DFT results

| Compound | Symmetry | Method | Colour CIELAB (L*) | Colour CIELAB (a*) | Colour CIELAB (b*) | Colour CIELAB (C*) |
|---|---|---|---|---|---|---|
| TiNb$_{2}$C$_{2}$ | C2/c, No. 15 | r²SCAN | 77 | -2 | 10 | 10 |
| SrAg$_{2}$InAl | Imm2, No. 44 | r²SCAN | 86 | -3 | 4 | 4 |
| Sr$_{2}$RhIrIn$_{4}$ | Amm2, No. 38 | r²SCAN | 76 | 2 | 5 | 5 |
| Y$_{6}$Zn$_{23}$P | Fm$\bar{3}$m, No. 225 | r²SCAN | 81 | 1 | 4 | 4 |
| VCrP$_{2}$ | P$\bar{3}$m1, No. 164 | r²SCAN | 73 | 2 | 2 | 3 |
| Y$_{2}$Zn$_{3}$Ga$_{2}$ | C2/m, No. 12 | r²SCAN | 78 | 1 | 1 | 1 |
| In$_{2}$As | P$\bar{3}$m1, No. 164 | r2SCAN+rVV10 | 84 | 1 | -4 | 4 |
| Ru$_{4}$Rh$_{5}$ | I4/mmm, No. 139 | r²SCAN | 92 | -1 | 2 | 2 |
| NbVW$_{14}$ | Cmmm, No. 65 | r²SCAN | 79 | 1 | 3 | 3 |
| Ni$_{3}$CuGe | Cmcm, No. 63 | r²SCAN | 79 | 0.00 | 5 | 5 |
| Pd$_{6}$Cu$_{5}$Au | Cmmm, No. 65 | r²SCAN | 82 | 1 | 4 | 4 |
| Ir2Cu3 | R-3m | r²SCAN | 87 | 1 | 3 | 3 |